First-principles data

Q: What does r2SCAN on r2SCAN+rVV10 geometries give for an In atom (in CH4InO; bonded to O and C, and to 2 O of the surface) of the adsorbed product of the step O-InMe2* + H2O → O-InMe(OH)* + CH4 (earlier: InMe3 binds at O-H and loses Me as CH4) on (111) facet of In₂O₃ in the bixbyite structure, hydroxylated to 3.4 bridging OH per nm² (coverage 0.56 per nm²) (remark: the product may have lower forms)?
A: The In Bader charge (ground state) is 1.60 e, the Bader charge on In in the core-hole state, including the charge of the hole is 2.03 e and the core-hole-induced increase in the adsorbate's Bader electron count (overestimates CT) is 0.29.

Q: What does r2SCAN ΔSCF give for S on C's site next to interstitial F in 4H-SiC (space group P63mc) (4H polytype, charge +1, on the C site with 4 Si at 1.88 to 1.90 Å, atom: S with 4 Si at 2.10 to 2.25 Å and 1 F at 2.23 Å, part of the defect) (remark: such values missed their lab check, which had only other elements)?
A: The S 2p core-level binding energy shift relative to substitutional S on the C site in charge state +2 is -0.62 eV, the initial-state term of ΔE_B(S 2p) (reference: S on the C site, defect charge +2) is -0.60 eV and the S 2p XPS shift due to final-state effects (referenced to sulfur substituting for carbon in the +2 charge state) is -0.02 eV.